Calculated properties

| Crystal | System | Theory | Remark | Emission width at 0 K (electron capture at charge +3) [eV] |
|---|---|---|---|---|
| α-GaN | Vac_N–Sc_Ga complex, total magnetization (μB): 0 for q = +3, 1 for q = +2, metastable minimum for q = +3 | HSE06 | the pair isn't bound at some charges; such values missed their lab check | 0.38 |